{"compound": "IrCuAl3", "space_group": "P3m1", "method": "Meep, on r²SCAN", "extinction ratio of the wire-grid polariser at a wavelength of 365 nm [dB]": 29.8, "pass-axis transmittance of the wire grid at 365 nm [%]": 65}
{"compound": "InSc2TlTe3Se", "space_group": "R3m", "method": "Meep, on r²SCAN", "extinction ratio of the wire-grid polariser at a wavelength of 365 nm [dB]": 42.6, "pass-axis transmittance of the wire grid at 365 nm [%]": 61}
{"compound": "GaNbSi", "space_group": "Cmcm", "method": "Meep, on r²SCAN+D4", "extinction ratio of the wire-grid polariser at a wavelength of 365 nm [dB]": 50.1, "pass-axis transmittance of the wire grid at 365 nm [%]": 59}
{"compound": "AlIn3LiGeSb3", "space_group": "Cm", "system": "gap: G0W0, wavelength: 365, period: 100, width: 30, height: 150", "method": "Meep, on r²SCAN with the gap of G0W0@r²SCAN", "extinction ratio of the wire-grid polariser at a wavelength of 365 nm [dB]": 63.6, "pass-axis transmittance of the wire grid at 365 nm [%]": 57}
{"compound": "CuW8Ta5", "space_group": "P4/mmm", "method": "Meep, on r²SCAN", "extinction ratio of the wire-grid polariser at a wavelength of 365 nm [dB]": 37.6, "pass-axis transmittance of the wire grid at 365 nm [%]": 64}
{"compound": "FeOsAs4", "space_group": "P2/m", "method": "Meep, on r²SCAN with the gap of HSE06", "extinction ratio of the wire-grid polariser at a wavelength of 365 nm [dB]": 30.6, "pass-axis transmittance of the wire grid at 365 nm [%]": 49}